DFT results

monoclinic Li8Cd4InSn2SbTe16 in Pm by r2SCAN+rVV10 => density 4.72 g/cm³, energy above competing phases 61 meV/atom, cohesive energy 2.81 eV/atom
BaRh2SiAs in Cmcm by DFT (r2SCAN) => density 7.00 g/cm³, energy above competing phases 62 meV/atom, cohesive energy 5.03 eV/atom, states at Fermi level 0.53 per eV per atom
orthorhombic K16Zn8OTe15 in Pmn21 by r2SCAN+rVV10 => density 3.80 g/cm³, energy above competing phases 29 meV/atom, cohesive energy 2.76 eV/atom
orthorhombic In3GaSe3 in Pnnm by r2SCAN+rVV10 => density 5.81 g/cm³, energy above competing phases 22 meV/atom, cohesive energy 3.26 eV/atom